Calculated properties

PBEsol predicts that the (011) surface of Ga₂Ti₅ (Imma, No. 74) has a work function of 3.93 eV.
r2SCANh predicts that RuSi₁₅C₁₆ (P3m1, No. 156) has a calculated band gap with spin-orbit coupling of 1.54 eV, a density of 3.55 g/cm³ and an energy above competing phases of 139 meV/atom.
r2SCAN predicts that V₃In₂Na₃O₁₂ (Ia3̄d, No. 230) has a net moment of 0.00 μB/atom.
HSE06 gives Al₂In₃F₉ (P6₃/m, No. 176) a calculated band gap of 4.79 eV.
r2SCAN+U+rVV10 predicts that the (001) surface of MnP₄O₁₁ (Cmme, No. 67) has a surface energy of 0.07 J/m2.
r2SCAN+rVV10 predicts that NaNO₃ (R3̄, No. 148) has a net moment of 0.00 μB/atom.
HSE06 gives In₂Ca₂O₅ (Pnma, No. 62) an energy of formation of -2.20 eV/atom.
r2SCAN+rVV10 predicts that Al₄MgLi₂Te₈ (C2, No. 5) has a density of 4.18 g/cm³, an energy above competing phases of 14 meV/atom and a cohesive energy of 3.42 eV/atom.